First-principles data

Within r²SCAN, against HSE06's band edges, Mo-site Nb (Nb_Mo) in beta′-MoO3 (P2_1/c, no. 14) is found to have an EC − ED of 1.59 eV, an energy separation between the deepest defect level and the nearest band edge of 1.24 eV and a dopant acceptor ionization energy EA − EV of 1.24 eV. Cs8K8Pb15OsCl48 (P1) was studied in r²SCAN, where its cell volume per atom equals 33.3 Å³ per atom. Ba1 Bi1 O3 (221) (Pm-3m, no. 221) was studied in r²SCAN (remark: perhaps lowered by a distortion), where its surface energy σ equals 0.61 J/m2. Ba1 P1 Pb1 (001) (P4/nmm, no. 129) was studied in r²SCAN, where its WF equals 2.98 eV. Ca2 Ga1 Se5 Tm1 (Cmc2_1, no. 36) was studied in r²SCAN+rVV10, where its density equals 5.38 g cm⁻³ and its ΔE vs. competing phases equals 32 meV atom⁻¹. Within r²SCAN, Al2 Ba1 O7 Sb2 (R32, no. 155) is found to have an incompressibility of 61 GPa. Within the study of doping limits (r²SCAN+rVV10, against HSE06's band edges), As1 Sb1 Se3 (Pnma, no. 62) is found to have an n-type pinning energy below the CBM of 0.196 eV and a p-type doping limit relative to the valence band maximum of 0.00 eV. Within r²SCAN, Fe3 Zn4 (I4/mmm, no. 139) is found to have a maximum magnetic moment on an individual atom of 2.84 μB, a magnetisation μ0M of 1.03 T, a magnitude of the spin polarisation of the Fermi-level density of states of 50 % and an energy change from FM to the most stable non-FM ordering of 11 meV per magnetic atom.